Calculated properties

Within r2SCAN+rVV10, orthorhombic Pca2_1 HfO2 with Al and Gd on 6.25% and 6.25% of the cation sites and compensating V_O on 3.12% of the O sites (cell and ions relaxed to zero stress, single Hf28Al2Gd2O62 SQS cell, single-domain state, 1 along the long axis, 3 along P measured from the fluorite phase) (remark: not checked against measurements; the polar phase is strongly distorted; functionals disagree widely) is found to have an effective piezoelectric coefficient d33,f of a clamped film along c of -1.76 pm/V.
An yttrium dopant on a tungsten site in WSi2 (I4/mmm) (Δμ_i ≤ 0 and vacancy E_f ≥ 0 as the only bounds on the rich limits, no limits from other compounds) was studied in RPBE on r2SCAN geometries (remark: not checked against measurements; may not be converged with the cell's size), where its Y impurity formation energy in the W-rich limit, referenced to bulk Y equals 2.54 eV and its Y impurity formation energy in the Si-rich limit, referenced to bulk Y equals 1.63 eV.
Within DFT (r2SCAN), a gold dopant on an aluminum site in Al3YN4 (Cm) (ordered alloy, Wyckoff position 2a, coordinated by 4 N at an average distance of 1.96 Å) (remark: this charge state isn't settled) is found to have a Bader charge of the Au atom in charge state 0 of 0.29 e.
A manganese dopant on a gallium site complexed with a sulfur dopant on a nitrogen site in wurtzite GaN (charge +1, Cs symmetry, local vibrational mode: the highest of 3, in a phonon gap) was studied in DFT (r2SCAN) (remark: its lab check passed, but had no case like this), where its mode frequency (harmonic) equals 406 1/cm and its harmonic frequency with ³⁴S substituted for the defect's ³²S equals 397 1/cm.
Within RPBE-D3//r2SCAN+rVV10, CF2 adsorbed on α-cristobalite SiO2(101) with 4.9 Si-H per nm² (coverage 0.61 per nm², intact) (remark: not checked against measurements; at best metastable, as a reacted form is lower in r2SCAN+rVV10) is found to have an adsorption energy, defined as E(adsorbate/surface) − E(surface) − E(free adsorbate) of -0.11 eV.
In on Sn's site next to In on Sn's site in rutile SnO2 (P42/mnm) (charge 0, spin 1, about Cs symmetry, nucleus: Sn with 6 O at 2.01 to 2.13 Å, 2.13 Å from the atom with the most spin) was studied in r2SCAN on HSE06 geometries, where its net spin within the atom's Voronoi cell equals -0.008 electrons.
gaseous ZnBr2 (name: zinc dibromide) was studied in binary-encounter-Bethe (BEB) theory on G0W0 levels//ωB97X-D3(BJ) (remark: not checked against measurements), where its Maxwellian electron-impact ionization rate coefficient at T_e = 2 eV equals 3.1e-16 m³/s, its Maxwellian electron-impact ionization rate coefficient at T_e = 3 eV equals 2.7e-15 m³/s, its Maxwellian electron-impact ionization rate coefficient at T_e = 5 eV equals 1.8e-14 m³/s and its Maxwellian electron-impact ionization rate coefficient at T_e = 10 eV equals 8.6e-14 m³/s.
Within rev-vdW-DF2, the reaction Hf(CH3O)(MeCp)2(CH3)(NH3)* → Hf(CH3O)(MeCp)2(CH3)(NH2)* + H* on Hf/N-terminated HfN(100) (remark: this method missed its lab check; the barrier may be too low, as DFT didn't follow the whole path; the barrier may be far too high, as the path may not begin at the reactant's lowest pose) is found to have an activation barrier relative to the adsorbed reactant of 1.94 eV.
A Ga atom (bonded to 5 O at 1.86 to 2.01 Å) in amorphous indium gallium oxide with an atomic In:Ga ratio of 2:1 (quenched structure 8, no defects) was studied in r2SCAN with semicore states (remark: such values missed their lab check; a learned potential made the glass), where its ⁷¹Ga QCC (C_Q) equals -9.9 MHz.
Cu(acac)2* -> Cu(acac)* + acac* on θ-CuAl2(001) (Al-terminated), CH3CH(CH2)CH3 precoverage 2.7 per nm² (1.83 nm² cell, acac: acetylacetonate) was studied in harmonic transition-state theory on optB88-vdW//rev-vdW-DF2 (remark: the same calculation in rev-vdW-DF2 missed its lab check on clean surfaces' barriers; the surface itself rearranges; the layer rearranges into a higher form than its reference, and a lower one may exist; it may split as it lands; the search may have missed a lower arrangement of the layer; may be too fast, as any rise to the separated fragments isn't counted), where its log₁₀ of the forward rate constant k_f (s⁻¹) at 200 °C equals 9.3, its log₁₀ of the forward rate constant k_f (s⁻¹) at 300 °C equals 9.9 and its log₁₀ of the forward rate constant k_f (s⁻¹) at 400 °C equals 10.3.
Within harmonic transition-state theory on r2SCAN+rVV10//rev-vdW-DF2, the reaction NiCl2* + SiH3* → NiCl* + SiH3Cl* on Ni/Si-terminated NiSi(010) (axes b < a < c) (remark: the same calculation in rev-vdW-DF2 missed its lab check on barriers; a pose with a barely broken bond is lower) is found to have a log10 of the forward reaction rate per site in s⁻¹ at unit coverages and 200 °C of 8.5, a log10 of the forward reaction rate per site in s⁻¹ at unit coverages and 300 °C of 9.0 and a log10 of the forward reaction rate per site in s⁻¹ at unit coverages and 400 °C of 9.5.
AlI4(ads) → AlI3(ads) + I(ads) on Al-terminated D023-ZrAl3(110) was studied in harmonic transition-state theory on r2SCAN+rVV10//rev-vdW-DF2 (remark: the same calculation in rev-vdW-DF2 missed its lab check on barriers; no saddle, as the path falls straight to the products), where its log₁₀ of the forward rate constant k_f (s⁻¹) at 200 °C equals 10.7, its log₁₀ of the forward rate constant k_f (s⁻¹) at 300 °C equals 11.1, its log₁₀ of the forward rate constant k_f (s⁻¹) at 400 °C equals 11.3 and its log10 of the reverse rate constant in s⁻¹ at 300 °C, per site at unit coverages equals -0.9.
Within RPBE on rescaled r2SCAN geometries, a freestanding 0.8 nm thick membrane with (10-10) surface orientation, made of Al3Pt2 (P-3m1) (7 atomic layers, symmetric Al termination) is found to have an electronic density of states at the Fermi energy, N(E_F) of 0.155 states/(eV atom).
Within r2SCAN+rVV10 on rescaled r2SCAN geometries, the phosphorus interstitial in Al3Ti (I4/mmm) (ground-state configuration, 5 Al and 4 Ti around P, matrix Al forced out of lattice positions, P supplied by PH3 with loss of H2) (remark: not checked against measurements) is found to have an E_sol (no ZPE) of 1.27 eV and a dissolution energy with r2SCAN zero-point correction of 1.09 eV.
Within RPBE//rev-vdW-DF2, the formation of CH3* and SiH3* from SiH3CH3* on the Si-terminated (10-12) face of NbSi2 precoated with silicon at 13.7 at./nm² (surface cell area 1.53 nm²) (remark: the layer has a lower arrangement that the search missed) is found to have a transition-state energy referenced to the vapour-phase reactant of 2.09 eV.
Within hybrid DFT (HSE06), interstitial F in a stack of monoclinic HfO2(010) between TiN(001) electrodes with 3.7 more O per nm² (2.3 Å inside the electrode from interface 1, 9.4×10¹³ per cm²) (remark: one site in one model; the defect moves or rebonds away from this site) is found to have a net atomic charge of F from Bader analysis of -0.89 e.